At the r²SCAN level, Zr<sub>2</sub>TaVN<sub>4</sub> (space group P3m1) shows a basal-plane resistivity due to electron-phonon scattering at 300 K of 107.1 uOhm cm, a phonon contribution to the c-axis resistivity at 300 K of 83.67 uOhm cm, an electron-phonon coupling strength λ of 0.760 and a mean free path of electrons at 300 K of 2.399 nm.

At the SevenNet-0 (machine-learned potential) level, Ru3As2 (space group P-3m1) (remark: without LO-TO splitting) shows a highest phonon wavenumber at q = 0 (without LO–TO splitting) of 200 1/cm.

According to CAM-B3LYP, CaVZnF<sub>6</sub> (space group P312) has a magnetic moment of 0.33 μ_B/atom.

At the GGA-PBEsol level, GeTi<sub>2</sub>SiSb<sub>2</sub> (space group P-4m2) shows a bulk resistivity at room temperature of 20.9 uOhm cm.

At the GGA-PBEsol level, LaNi3Cu2 (space group P6/mmm) (-1.2% biaxial strain in the (0001) plane) shows a frequency of the lowest Γ-point optical mode (negative values denote imaginary frequencies) of 51.96 1/cm.

At the HSE level, ZnHg<sub>3</sub>Te<sub>4</sub> (space group R3m) shows an atomic volume of 33.7 Å^3/atom.

At the r²SCAN level, Nb<sub>2</sub>AuC (space group R3m) shows an atomic volume of 15.0 Å^3/atom.

According to r²SCAN, LiCuAl<sub>2</sub>Te<sub>4</sub> (space group I-4) has a density of 4.616 g/cc, an avg. NN distance r<sub>NN</sub> of 2.627 Å, an a-axis length of 6.162 Å, a lattice constant c of 12.03 Å and an average distance from the Te site to its 4 nearest neighbors of 2.648 Å.

At the r²SCAN level, CsRb<sub>2</sub>As (space group Fm-3m) shows a frequency of the lowest Γ-point optical mode (negative values denote imaginary frequencies) of 50.43 1/cm.

According to GGA-PBEsol, Ca2MgSi3 (space group R-3m) has a frequency of the lowest Γ-point optical mode (negative values denote imaginary frequencies) of -192.0 1/cm.

At the r²SCAN level, MnCuZn6 (space group P4/mmm) (-2% biaxial strain in the (001) plane) (remark: without LO-TO splitting) shows a highest phonon wavenumber at q = 0 (without LO–TO splitting) of 223 1/cm.

According to HSE, NiAl4Ge (space group P4/mmm) has a calculated band-gap energy of 0.00 eV.